Simulation summary

DFT-LDA run on L12 Pd3Sn (Pm-3m) (remark: doubtful: it includes the strain energy of another functional's geometry) finished: formation enthalpy = -0.53 eV/atom
r²SCAN run on B2 Co1 Pd1 (P21/c, No. 14), superlattice period 2 + 2 finished: formation enthalpy = -0.02 eV/atom
MS1 run on Hf1 Ni2 Si4 Zr1 (P4mm, No. 99) (remark: doubtful: it includes the strain energy of another functional's geometry) finished: formation enthalpy = -0.54 eV/atom
SCAN run on Cs2MoBr6 (P-3m1) (remark: doubtful: it includes the strain energy of another functional's geometry) finished: formation enthalpy = -1.47 eV/atom
vdW-DF-cx run on BaPdAgBi2 (P4/nmm) (remark: doubtful: it includes the strain energy of another functional's geometry) finished: formation enthalpy = -0.56 eV/atom
GGA-PBEsol run on Nb4Cr2IrRh (P4/mmm), 1 + 1 superlattice finished: formation enthalpy = -0.20 eV/atom
r²SCAN run on Ga1 La6 Mg4 Sn1 (Cmmm, No. 65), superlattice period 2 + 2 finished: formation enthalpy = -0.35 eV/atom
MACE-MPA-0 (machine-learned potential) run on Co1 Mn6 Ni1 (P-6m2, No. 187), superlattice period 2 + 2 finished: formation enthalpy = -0.02 eV/atom